{"compound": "Sc2LaSe4", "space_group": "No. 63", "method": "r²SCAN", "DOS at the Fermi level [per eV per atom]": 0.38}
{"compound": "GaTeSe2", "space_group": "No. 6", "method": "r2SCAN+rVV10 shifted to the HSE06 gap", "theoretical absorption onset energy minus bandgap [eV]": 0.26, "threshold energy for direct absorption of 10 per micrometer [eV]": 2.31, "direct absorption coefficient at 589 nm [per μm]": 1.8, "η_max of an ideal 0.5 μm thick solar cell (direct transitions only) [%]": 22.0}